DFT results

r2SCAN ΔSCF on r2SCAN+rVV10 geometries run on amorphous HfO2 with 6.7 OH per nm², surface O atom (bonded to H and Hf, and to Si of the adsorbate; 0.1 Å below the adsorbate-free surface's top heavy atom; one of 2 alike) beside intact adsorbed SiI4, coverage 0.84 per nm² (remark: its lab check passed, but had no case like this; one small patch, and a learned potential made the glass; at best metastable, as a reacted form is lower) finished: O 1s core-level binding energy (CLBE, from the surface's pre-adsorption vacuum level, aligned to one measured peak) = 536.91 eV, binding energy offset of the oxygen 1s photoemission peak from the substrate's own peak = 2.56 eV, O 1s CLS in the initial-state approximation, relative to the substrate peak = 1.59 eV, final-state component of the O 1s CLS (referenced to the substrate line) = 0.97 eV
PBEsol ΔSCF on r2SCAN+rVV10 geometries run on α-quartz SiO2(0001) with 9.7 geminal silanols per nm², O atom (in a molecule with no bond to the surface; bonded to C; accepting 2 H bonds from O) of intact adsorbed acetic acid, coverage 0.70 per nm² (remark: its lab check passed, but had no case like this) finished: O 1s core-level binding energy (CLBE, from the surface's pre-adsorption vacuum level, aligned to one measured peak) = 538.65 eV, binding energy offset of the oxygen 1s photoemission peak from the substrate's own peak = 0.67 eV